{"compound": "bare molybdenum (110) substrate", "system": "band of the antisymmetric Mo-O stretch of O bonded to three Mo (the higher in wavenumber of 2 such; one mode per cell) at the reacting site after the step OH* → O* + H* (earlier: OH is adsorbed alone), A_cell = 1.1 nm²", "method": "PBEsol", "remark": "such values missed their lab check in r2SCAN+rVV10; the product may have lower forms", "ν̃_harm [cm⁻¹]": 411}
{"compound": "amorphous Si₃N₄ surface terminated with 4.3 NH₂ and 4.3 NH groups per nm²", "system": "band of the antisymmetric N-H stretch of hydrogen-bonded NH2 bonded to Si (one mode per cell) at the reacting site before the step N-H* + HfCl4 → N-HfCl3* + HCl, A_cell = 1.2 nm²", "method": "PBEsol", "remark": "such values missed their lab check in r2SCAN+rVV10; one small patch, and a learned potential made the glass", "ν̃_harm [cm⁻¹]": 3540}
{"compound": "Q³ α-cristobalite SiO₂(101) surface (4.9 SiOH nm⁻²)", "system": "band of the Hf-O stretch of OH bonded to Hf (mixed with the bend of OH bonded to Hf; the 3rd highest in wavenumber of 3 such; 2 modes per cell) at the reacting site before the step Hf-O-H* + InMe3 → Hf-O-InMe2* + CH4 (earlier: HfCl4 binds at O-H and loses Cl as HCl, then H2O replaces the grafted group's Cl with OH, releasing HCl (three times)), A_cell = 1.6 nm²", "method": "PBEsol", "remark": "such values missed their lab check in r2SCAN+rVV10", "harmonic vibrational frequency (intensity-weighted average) [cm⁻¹]": 532}
{"compound": "4H-SiC(0001), with one H on each top Si atom", "system": "band of the bend of SiH bonded to three C (8 modes per cell) at the reacting site after the step Si-H* + Hf(NMe2)4 → Si-Hf(NMe2)3* + HNMe2, 1.0 nm² cell", "method": "rev-vdW-DF2", "remark": "the product may have lower forms; less sure, as it couples to atoms that were held", "harmonic vibrational frequency (intensity-weighted average) [cm⁻¹]": 753}
{"compound": "gallium nitride (GaN)", "system": "Si_Ga–Mn_Ga center, charge +1, Cs symmetry, local vibrational mode: the 5th highest of 8, mostly of atoms other than the defect's Si, in a phonon gap", "method": "r²SCAN", "remark": "its lab check passed, but had no case like this", "ν_harm [cm⁻¹]": 471, "harmonic vibrational frequency with silicon-30 substituted for the defect's silicon-28 atom [cm⁻¹]": 470, "ν̃_harm (¹⁴N → ¹⁵N at an N 1.75 Å from the defect Si) [cm⁻¹]": 463}
{"compound": "a-InGaZnO₄ (6.9 OH/nm²)", "system": "loss peak (mostly the antisymmetric C-H stretch of CH3 bonded to C) in the infrared difference spectrum (after less before, reacting groups only, field normal to the surface, 20 cm-1 line width) of the step O-H* + O-SiH2(NEt2)* → (O)2SiH2* + HNEt2 (earlier: SiH2(NEt2)2 binds at O-H and loses NEt2 as HNEt2), A_cell = 1.2 nm²", "method": "r2SCAN+rVV10", "remark": "such values missed their lab check in r2SCAN+rVV10; one small patch, and a learned potential made the glass; the product may have lower forms", "ν̃_harm [cm⁻¹]": 3094}
{"compound": "HfO₂(-111) (monoclinic, hydroxylated, terminal OH 2.3/nm², bridging OH 2.3/nm²)", "system": "band of the umbrella of CH3 bonded to Al and Hf (one mode per cell) at the reacting site after the step O-H* + AlMe3 → O-AlMe2* + CH4, A_cell = 1.3 nm²", "method": "PBEsol", "remark": "such values missed their lab check in r2SCAN+rVV10; the product may have lower forms", "ν̃_harm [cm⁻¹]": 1209}
{"compound": "rhombohedral LaAlO3", "space_group": "R-3c", "system": "N on O's site next to a vacancy of La, charge +1, C1 symmetry, local vibrational mode: the highest of 2 found about its light atoms", "method": "HSE06 at r2SCAN's lattice", "remark": "its lab check passed, but had no case like this", "ν_harm [cm⁻¹]": 1124}
{"compound": "gallium antimonide (GaSb)", "system": "point defect O_Sb, charge +1, C3v symmetry, local vibrational mode: the 2nd highest of 3", "method": "RPBE at r2SCAN's lattice", "harmonic wavenumber for a supercell of 64 lattice sites with single-k-point sampling [cm⁻¹]": 253}
{"compound": "AlN(10-10) with OH and H coadsorbed one per site on all first-layer Al and N atoms respectively", "system": "band of the O-H stretch of OH bonded to Al (one mode per cell) at the reacting site after the step O-H* + HfCl4 → O-HfCl3* + HCl, A_cell = 0.9 nm²", "method": "PBEsol", "remark": "the product may have lower forms", "ν̃_harm [cm⁻¹]": 3715}
{"compound": "rutile SnO2", "space_group": "P42/mnm", "system": "N on O's site next to a vacancy of O, charge +1, Cs but nearly C2v symmetry, local vibrational mode: the only one", "method": "PBEsol at r2SCAN's lattice", "remark": "its lab check passed, but had no case like this", "ν_harm [cm⁻¹]": 810}
{"compound": "Ru(0001), with a quarter layer of O in hcp hollows (2×2)", "system": "band of the symmetric C-H stretch of CH2 bonded to C and Zn (mixed with the C-H stretch of CH3 bonded to C; one mode per cell) at the reacting site after the step ZnEt2 → ZnEt* + Et*, 1.0 nm² cell", "method": "r2SCAN+rVV10", "remark": "such values missed their lab check in r2SCAN+rVV10; the product may have lower forms", "ν̃_harm [cm⁻¹]": 3017, "anharmonicity-corrected wavenumber (Morse model) [cm⁻¹]": 2885, "vibrational wavenumber in the harmonic approximation with hydrogen exchanged for deuterium [cm⁻¹]": 2190}
{"compound": "hexagonal lanthana", "system": "Oᵢ–Hᵢ center, charge -1, at a 6-fold site of O, C2h symmetry, local vibrational mode: the 3rd highest of 5", "method": "PBEsol at r2SCAN's lattice", "remark": "the structure may be metastable in r2SCAN", "harmonic wavenumber for a supercell of 70 lattice sites with single-k-point sampling [cm⁻¹]": 1110}
{"compound": "gallium phosphide (GaP)", "system": "Hᵢ–Hᵢ center, charge 0, D2d symmetry, local vibrational mode: the 3rd highest of 3, mainly a rattling of the whole H2 molecule", "method": "RPBE at r2SCAN's lattice", "harmonic wavenumber for a supercell of 64 lattice sites with single-k-point sampling [cm⁻¹]": 665}
{"compound": "zinc-blende ZnS(110), with one H2S for each top Zn, a third of them split into SH and H", "system": "band of the S-H stretch of SH bonded to Hf and Zn (2 modes per cell) at the reacting site after the step S-H* + HfCl4 → S-HfCl3* + HCl, 1.2 nm² cell", "method": "PBEsol", "remark": "the product may have lower forms", "harmonic vibrational frequency (intensity-weighted average) [cm⁻¹]": 2596}
{"compound": "otherwise uncovered (001) face of silicon in its 2×1 reconstruction", "system": "band of the C-H stretch of CH bonded to three Si (one mode per cell) at the reacting site before the step Cl* + H* → HCl(g) (at the two atoms of one dimer (Si-Cl and C-H)), A_cell = 2.4 nm²", "method": "r2SCAN+rVV10", "ν̃_harm [cm⁻¹]": 2998, "anharmonicity-corrected wavenumber (Morse model) [cm⁻¹]": 2865, "vibrational wavenumber in the harmonic approximation with hydrogen exchanged for deuterium [cm⁻¹]": 2200}